Relaxed structures from a DFT study of CH4 adsorbed on GaN(10-10), with one NH2 on each top Ga and one H on each top N

They can include metastable forms and reference structures, such as a clean host or a free molecule. Learned potentials proposed many of the starting structures, and made any amorphous part.

A slab (CGa48H40N60), relaxed in r2SCAN+rVV10 with the first 72 atoms held:
149
Lattice="10.8451 0 0 -4.9375 9.0948 0 0 0 31" pbc="T T F"
H 2.153 0.94 5
H 4.947 2.454 5.001
H 7.739 3.969 5
H -0.313 5.485 5.001
H 2.476 7.003 5
H 5.271 8.517 5.001
H 4.32 0.944 5.148
H 7.113 2.458 5.148
H -0.94 3.975 5.149
H 1.854 5.49 5.149
H 4.644 7.007 5.148
H -3.407 8.523 5.148
N 1.445 0.383 5.471
N 4.237 1.899 5.471
N 7.03 3.414 5.471
N -1.023 4.93 5.472
N 1.769 6.446 5.472
N 4.561 7.962 5.471
H 8.385 1.216 6.479
H 0.332 2.733 6.479
H 3.125 4.248 6.479
H 5.918 5.764 6.479
H -2.135 7.279 6.479
H 0.656 8.796 6.479
Ga 1.394 0.711 7.309
Ga 4.186 2.227 7.309
Ga 6.979 3.743 7.309
Ga -1.074 5.258 7.309
Ga 1.718 6.775 7.31
Ga 4.51 8.29 7.309
N 8.537 0.934 7.448
N 0.484 2.45 7.448
N 3.276 3.966 7.448
N 6.068 5.481 7.448
N -1.985 6.997 7.448
N 0.807 8.513 7.448
Ga 6.809 0.778 8.312
N 3.084 0.95 8.274
Ga -1.244 2.294 8.312
N 5.876 2.466 8.274
Ga 1.548 3.81 8.312
N 8.668 3.982 8.274
Ga 4.341 5.326 8.312
N 0.615 5.498 8.275
Ga -3.712 6.841 8.312
N 3.407 7.013 8.274
Ga -0.92 8.357 8.312
N 6.199 8.529 8.274
N 7.122 0.198 10.128
Ga 2.789 1.514 10.105
N -0.93 1.714 10.127
Ga 5.582 3.03 10.106
N 1.862 3.23 10.127
Ga 8.374 4.546 10.106
N 4.654 4.745 10.127
Ga 0.321 6.062 10.106
N -3.399 6.261 10.127
Ga 3.113 7.577 10.106
N -0.607 7.777 10.128
Ga 5.905 9.093 10.105
Ga 5.421 0.001 11.048
N 1.697 0.198 11.031
Ga 8.213 1.517 11.047
N 4.489 1.714 11.031
Ga 0.16 3.033 11.048
N 7.282 3.229 11.032
Ga 2.952 4.549 11.048
N -0.771 4.745 11.031
Ga 5.745 6.064 11.048
N 2.021 6.261 11.031
Ga -2.309 7.58 11.048
N 4.813 7.777 11.031
Ga 1.395 0.759 12.863
N 8.517 0.955 12.876
Ga 4.187 2.275 12.863
N 0.463 2.47 12.876
Ga 6.979 3.791 12.863
N 3.255 3.986 12.876
Ga -1.074 5.307 12.863
N 6.048 5.502 12.876
Ga 1.718 6.823 12.864
N -2.005 7.018 12.877
Ga 4.51 8.338 12.863
N 0.787 8.534 12.877
Ga 6.817 0.756 13.798
N 3.096 0.955 13.784
Ga 9.608 2.272 13.799
N 5.889 2.471 13.784
Ga 1.555 3.788 13.799
N -2.164 3.987 13.785
Ga 4.347 5.304 13.798
N 0.628 5.503 13.786
Ga 7.139 6.82 13.799
N 3.419 7.019 13.786
Ga -0.913 8.335 13.799
N -4.633 8.535 13.785
Ga -0.009 0.018 15.604
N 7.113 0.194 15.626
Ga 2.783 1.534 15.603
N 9.905 1.71 15.627
Ga 5.576 3.05 15.602
N 1.851 3.226 15.626
Ga -2.478 4.565 15.603
N 4.644 4.743 15.626
Ga 0.315 6.08 15.605
N 7.436 6.258 15.627
Ga 3.106 7.596 15.605
N -0.616 7.773 15.627
N 1.718 0.173 16.483
N 4.509 1.691 16.48
N 7.301 3.206 16.483
N -0.752 4.72 16.482
N 2.041 6.236 16.486
N 4.833 7.753 16.483
Ga 8.219 1.478 16.589
Ga 0.166 2.993 16.59
Ga 2.96 4.507 16.589
Ga 5.749 6.026 16.589
Ga -2.303 7.541 16.588
Ga 0.488 9.06 16.586
H 1.539 0.545 17.422
H 4.33 2.063 17.419
H 7.123 3.575 17.422
H -0.936 5.094 17.419
H 1.863 6.602 17.427
H 4.653 8.125 17.422
N 8.527 0.821 18.331
N 0.477 2.334 18.33
N 3.278 3.84 18.325
N 6.058 5.375 18.333
N -1.994 6.875 18.327
N 0.799 8.422 18.335
H 7.804 0.149 18.582
H -0.235 1.649 18.58
H 2.555 3.167 18.575
H 5.351 4.684 18.581
H -2.718 6.205 18.58
H 0.101 7.725 18.587
H 3.259 4.55 19.049
H 5.694 0.043 19.053
H 8.518 1.533 19.053
H 0.457 3.044 19.055
H 6.025 6.086 19.056
H -1.99 7.582 19.055
H 0.153 5.389 19.675
H 1.643 6.225 20.151
C 0.868 5.537 20.485
H 1.313 4.587 20.778
H 0.346 5.97 21.337

A slab (CGa48H40N60), relaxed in r2SCAN+rVV10 with the first 72 atoms held:
149
Lattice="10.8451 0 0 -4.9375 9.0948 0 0 0 31" pbc="T T F"
H 2.153 0.94 5
H 4.947 2.454 5.001
H 7.739 3.969 5
H -0.313 5.485 5.001
H 2.476 7.003 5
H 5.271 8.517 5.001
H 4.32 0.944 5.148
H 7.113 2.458 5.148
H -0.94 3.975 5.149
H 1.854 5.49 5.149
H 4.644 7.007 5.148
H -3.407 8.523 5.148
N 1.445 0.383 5.471
N 4.237 1.899 5.471
N 7.03 3.414 5.471
N -1.023 4.93 5.472
N 1.769 6.446 5.472
N 4.561 7.962 5.471
H 8.385 1.216 6.479
H 0.332 2.733 6.479
H 3.125 4.248 6.479
H 5.918 5.764 6.479
H -2.135 7.279 6.479
H 0.656 8.796 6.479
Ga 1.394 0.711 7.309
Ga 4.186 2.227 7.309
Ga 6.979 3.743 7.309
Ga -1.074 5.258 7.309
Ga 1.718 6.775 7.31
Ga 4.51 8.29 7.309
N 8.537 0.934 7.448
N 0.484 2.45 7.448
N 3.276 3.966 7.448
N 6.068 5.481 7.448
N -1.985 6.997 7.448
N 0.807 8.513 7.448
Ga 6.809 0.778 8.312
N 3.084 0.95 8.274
Ga -1.244 2.294 8.312
N 5.876 2.466 8.274
Ga 1.548 3.81 8.312
N 8.668 3.982 8.274
Ga 4.341 5.326 8.312
N 0.615 5.498 8.275
Ga -3.712 6.841 8.312
N 3.407 7.013 8.274
Ga -0.92 8.357 8.312
N 6.199 8.529 8.274
N 7.122 0.198 10.128
Ga 2.789 1.514 10.105
N -0.93 1.714 10.127
Ga 5.582 3.03 10.106
N 1.862 3.23 10.127
Ga 8.374 4.546 10.106
N 4.654 4.745 10.127
Ga 0.321 6.062 10.106
N -3.399 6.261 10.127
Ga 3.113 7.577 10.106
N -0.607 7.777 10.128
Ga 5.905 9.093 10.105
Ga 5.421 0.001 11.048
N 1.697 0.198 11.031
Ga 8.213 1.517 11.047
N 4.489 1.714 11.031
Ga 0.16 3.033 11.048
N 7.282 3.229 11.032
Ga 2.952 4.549 11.048
N -0.771 4.745 11.031
Ga 5.745 6.064 11.048
N 2.021 6.261 11.031
Ga -2.309 7.58 11.048
N 4.813 7.777 11.031
Ga 1.394 0.759 12.864
N 8.517 0.955 12.876
Ga 4.187 2.275 12.863
N 0.463 2.47 12.876
Ga 6.979 3.791 12.864
N 3.256 3.986 12.876
Ga -1.074 5.307 12.863
N 6.048 5.502 12.877
Ga 1.719 6.823 12.863
N -2.006 7.018 12.877
Ga 4.511 8.339 12.864
N 0.787 8.534 12.876
Ga 6.816 0.756 13.798
N 3.096 0.955 13.785
Ga 9.608 2.272 13.799
N 5.888 2.471 13.784
Ga 1.555 3.788 13.799
N -2.164 3.987 13.784
Ga 4.347 5.304 13.799
N 0.629 5.503 13.784
Ga 7.139 6.82 13.8
N 3.42 7.019 13.786
Ga -0.913 8.335 13.798
N -4.633 8.535 13.787
Ga -0.008 0.017 15.607
N 7.113 0.194 15.626
Ga 2.784 1.533 15.603
N 9.905 1.709 15.627
Ga 5.575 3.05 15.602
N 1.851 3.225 15.627
Ga -2.477 4.567 15.602
N 4.643 4.742 15.626
Ga 0.315 6.081 15.603
N 7.436 6.259 15.628
Ga 3.108 7.597 15.605
N -0.616 7.774 15.626
N 1.719 0.173 16.487
N 4.51 1.69 16.482
N 7.301 3.208 16.479
N -0.751 4.721 16.48
N 2.041 6.237 16.483
N 4.833 7.752 16.488
Ga 8.217 1.481 16.586
Ga 0.164 2.995 16.587
Ga 2.958 4.509 16.588
Ga 5.75 6.024 16.591
Ga -2.3 7.54 16.589
Ga 0.49 9.058 16.587
H 1.542 0.549 17.424
H 4.33 2.062 17.421
H 7.123 3.577 17.419
H -0.932 5.095 17.418
H 1.864 6.605 17.423
H 4.652 8.123 17.427
N 8.514 0.831 18.33
N 0.472 2.343 18.331
N 3.266 3.849 18.329
N 6.061 5.355 18.328
N -1.979 6.867 18.324
N 0.799 8.407 18.332
H 7.794 0.155 18.58
H -0.238 1.656 18.581
H 2.546 3.173 18.581
H 5.352 4.664 18.568
H -2.706 6.202 18.581
H 0.099 7.709 18.577
H 5.694 0.023 19.055
H 8.505 1.543 19.052
H 0.445 3.055 19.054
H 3.258 4.559 19.054
H 6.031 6.058 19.059
H -1.973 7.574 19.052
H -4.282 8.345 19.384
H 5.055 8.263 20.314
C 6.135 8.375 20.385
H 0.462 0.242 20.837
H 6.56 7.574 20.989

A slab (CGa48H40N60), relaxed in r2SCAN+rVV10 with the first 72 atoms held:
149
Lattice="10.8451 0 0 -4.9375 9.0948 0 0 0 31" pbc="T T F"
H 2.153 0.94 5
H 4.947 2.454 5.001
H 7.739 3.969 5
H -0.313 5.485 5.001
H 2.476 7.003 5
H 5.271 8.517 5.001
H 4.32 0.944 5.148
H 7.113 2.458 5.148
H -0.94 3.975 5.149
H 1.854 5.49 5.149
H 4.644 7.007 5.148
H -3.407 8.523 5.148
N 1.445 0.383 5.471
N 4.237 1.899 5.471
N 7.03 3.414 5.471
N -1.023 4.93 5.472
N 1.769 6.446 5.472
N 4.561 7.962 5.471
H 8.385 1.216 6.479
H 0.332 2.733 6.479
H 3.125 4.248 6.479
H 5.918 5.764 6.479
H -2.135 7.279 6.479
H 0.656 8.796 6.479
Ga 1.394 0.711 7.309
Ga 4.186 2.227 7.309
Ga 6.979 3.743 7.309
Ga -1.074 5.258 7.309
Ga 1.718 6.775 7.31
Ga 4.51 8.29 7.309
N 8.537 0.934 7.448
N 0.484 2.45 7.448
N 3.276 3.966 7.448
N 6.068 5.481 7.448
N -1.985 6.997 7.448
N 0.807 8.513 7.448
Ga 6.809 0.778 8.312
N 3.084 0.95 8.274
Ga -1.244 2.294 8.312
N 5.876 2.466 8.274
Ga 1.548 3.81 8.312
N 8.668 3.982 8.274
Ga 4.341 5.326 8.312
N 0.615 5.498 8.275
Ga -3.712 6.841 8.312
N 3.407 7.013 8.274
Ga -0.92 8.357 8.312
N 6.199 8.529 8.274
N 7.122 0.198 10.128
Ga 2.789 1.514 10.105
N -0.93 1.714 10.127
Ga 5.582 3.03 10.106
N 1.862 3.23 10.127
Ga 8.374 4.546 10.106
N 4.654 4.745 10.127
Ga 0.321 6.062 10.106
N -3.399 6.261 10.127
Ga 3.113 7.577 10.106
N -0.607 7.777 10.128
Ga 5.905 9.093 10.105
Ga 5.421 0.001 11.048
N 1.697 0.198 11.031
Ga 8.213 1.517 11.047
N 4.489 1.714 11.031
Ga 0.16 3.033 11.048
N 7.282 3.229 11.032
Ga 2.952 4.549 11.048
N -0.771 4.745 11.031
Ga 5.745 6.064 11.048
N 2.021 6.261 11.031
Ga -2.309 7.58 11.048
N 4.813 7.777 11.031
Ga 1.395 0.759 12.863
N 8.516 0.955 12.876
Ga 4.187 2.275 12.863
N 0.463 2.47 12.877
Ga 6.979 3.791 12.864
N 3.255 3.986 12.877
Ga -1.074 5.306 12.864
N 6.048 5.502 12.876
Ga 1.718 6.822 12.864
N -2.005 7.018 12.876
Ga 4.51 8.338 12.863
N 0.787 8.533 12.877
Ga 6.816 0.756 13.799
N 3.097 0.955 13.784
Ga 9.608 2.272 13.799
N 5.889 2.471 13.785
Ga 1.555 3.788 13.8
N -2.164 3.987 13.786
Ga 4.348 5.303 13.799
N 0.627 5.503 13.787
Ga 7.139 6.819 13.799
N 3.42 7.018 13.785
Ga -0.913 8.335 13.799
N -4.633 8.534 13.784
Ga -0.009 0.018 15.602
N 7.112 0.193 15.627
Ga 2.783 1.534 15.602
N 9.903 1.71 15.626
Ga 5.576 3.049 15.603
N 1.851 3.227 15.627
Ga -2.476 4.565 15.605
N 4.644 4.742 15.626
Ga 0.314 6.08 15.606
N 7.436 6.256 15.626
Ga 3.107 7.596 15.603
N -0.617 7.772 15.627
N 1.717 0.175 16.479
N 4.51 1.689 16.481
N 7.302 3.205 16.483
N -0.75 4.72 16.488
N 2.042 6.236 16.485
N 4.833 7.753 16.482
Ga 8.218 1.477 16.588
Ga 0.166 2.991 16.591
Ga 2.96 4.508 16.59
Ga 5.75 6.026 16.588
Ga -2.305 7.543 16.586
Ga 0.488 9.057 16.588
H 1.538 0.546 17.418
H 4.329 2.061 17.42
H 7.123 3.574 17.423
H -0.931 5.09 17.427
H 1.865 6.613 17.423
H 4.653 8.124 17.421
N 8.525 0.817 18.33
N 0.477 2.316 18.325
N 3.276 3.842 18.327
N 6.059 5.373 18.333
N -2.004 6.892 18.329
N 0.795 8.4 18.331
H 7.808 0.14 18.581
H -0.235 1.628 18.565
H 2.553 3.171 18.582
H 5.353 4.681 18.579
H -2.721 6.213 18.58
H 0.082 7.717 18.58
H 5.711 0.016 19.055
H 8.516 1.527 19.055
H 0.453 3.017 19.058
H 3.269 4.551 19.053
H 6.025 6.084 19.055
H -2.017 7.603 19.053
H 0.886 5.355 19.42
H -0.606 4.984 20.307
C 0.439 5.266 20.41
H 0.503 6.23 20.911
H 0.977 4.518 20.99

A slab (CGa48H40N60), relaxed in r2SCAN+rVV10 with the first 72 atoms held:
149
Lattice="10.8451 0 0 -4.9375 9.0948 0 0 0 31" pbc="T T F"
H 2.153 0.94 5
H 4.947 2.454 5.001
H 7.739 3.969 5
H -0.313 5.485 5.001
H 2.476 7.003 5
H 5.271 8.517 5.001
H 4.32 0.944 5.148
H 7.113 2.458 5.148
H -0.94 3.975 5.149
H 1.854 5.49 5.149
H 4.644 7.007 5.148
H -3.407 8.523 5.148
N 1.445 0.383 5.471
N 4.237 1.899 5.471
N 7.03 3.414 5.471
N -1.023 4.93 5.472
N 1.769 6.446 5.472
N 4.561 7.962 5.471
H 8.385 1.216 6.479
H 0.332 2.733 6.479
H 3.125 4.248 6.479
H 5.918 5.764 6.479
H -2.135 7.279 6.479
H 0.656 8.796 6.479
Ga 1.394 0.711 7.309
Ga 4.186 2.227 7.309
Ga 6.979 3.743 7.309
Ga -1.074 5.258 7.309
Ga 1.718 6.775 7.31
Ga 4.51 8.29 7.309
N 8.537 0.934 7.448
N 0.484 2.45 7.448
N 3.276 3.966 7.448
N 6.068 5.481 7.448
N -1.985 6.997 7.448
N 0.807 8.513 7.448
Ga 6.809 0.778 8.312
N 3.084 0.95 8.274
Ga -1.244 2.294 8.312
N 5.876 2.466 8.274
Ga 1.548 3.81 8.312
N 8.668 3.982 8.274
Ga 4.341 5.326 8.312
N 0.615 5.498 8.275
Ga -3.712 6.841 8.312
N 3.407 7.013 8.274
Ga -0.92 8.357 8.312
N 6.199 8.529 8.274
N 7.122 0.198 10.128
Ga 2.789 1.514 10.105
N -0.93 1.714 10.127
Ga 5.582 3.03 10.106
N 1.862 3.23 10.127
Ga 8.374 4.546 10.106
N 4.654 4.745 10.127
Ga 0.321 6.062 10.106
N -3.399 6.261 10.127
Ga 3.113 7.577 10.106
N -0.607 7.777 10.128
Ga 5.905 9.093 10.105
Ga 5.421 0.001 11.048
N 1.697 0.198 11.031
Ga 8.213 1.517 11.047
N 4.489 1.714 11.031
Ga 0.16 3.033 11.048
N 7.282 3.229 11.032
Ga 2.952 4.549 11.048
N -0.771 4.745 11.031
Ga 5.745 6.064 11.048
N 2.021 6.261 11.031
Ga -2.309 7.58 11.048
N 4.813 7.777 11.031
Ga 1.395 0.759 12.863
N 8.516 0.955 12.876
Ga 4.186 2.275 12.863
N 0.463 2.471 12.877
Ga 6.979 3.791 12.864
N 3.256 3.986 12.876
Ga -1.074 5.306 12.863
N 6.048 5.502 12.876
Ga 1.718 6.823 12.863
N -2.006 7.018 12.876
Ga 4.51 8.338 12.863
N 0.787 8.534 12.876
Ga 6.816 0.756 13.799
N 3.096 0.956 13.786
Ga 9.608 2.272 13.799
N 5.888 2.471 13.785
Ga 1.556 3.788 13.799
N -2.164 3.987 13.785
Ga 4.348 5.304 13.799
N 0.628 5.503 13.784
Ga 7.139 6.819 13.799
N 3.42 7.019 13.784
Ga -0.914 8.336 13.798
N -4.633 8.535 13.786
Ga -0.008 0.017 15.605
N 7.112 0.194 15.627
Ga 2.783 1.533 15.605
N 9.905 1.71 15.627
Ga 5.576 3.049 15.604
N 1.852 3.226 15.627
Ga -2.478 4.565 15.603
N 4.644 4.742 15.627
Ga 0.315 6.082 15.602
N 7.435 6.258 15.626
Ga 3.107 7.597 15.602
N -0.617 7.774 15.626
N 1.718 0.172 16.486
N 4.509 1.69 16.483
N 7.302 3.205 16.483
N -0.752 4.723 16.48
N 2.041 6.237 16.482
N 4.832 7.752 16.482
Ga 8.219 1.478 16.588
Ga 0.164 2.997 16.587
Ga 2.958 4.51 16.589
Ga 5.75 6.025 16.59
Ga -2.302 7.539 16.589
Ga 0.488 9.058 16.588
H 1.539 0.538 17.427
H 4.329 2.062 17.422
H 7.123 3.576 17.422
H -0.931 5.095 17.419
H 1.862 6.607 17.422
H 4.648 8.126 17.419
N 8.528 0.812 18.327
N 0.475 2.358 18.334
N 3.266 3.852 18.331
N 6.06 5.367 18.33
N -1.984 6.872 18.325
N 0.796 8.406 18.333
H 7.803 0.141 18.58
H -0.224 1.661 18.587
H 2.543 3.179 18.582
H 5.348 4.682 18.58
H -2.707 6.199 18.575
H 0.09 7.715 18.58
H -2.003 7.583 19.049
H 5.702 0.022 19.056
H 8.53 1.518 19.055
H 0.434 3.073 19.053
H 3.256 4.564 19.054
H 6.041 6.076 19.055
H 5.713 8.432 19.703
H 1.307 0.16 20.164
C -4.404 8.568 20.503
H -3.958 7.613 20.779
H 5.937 8.993 21.369
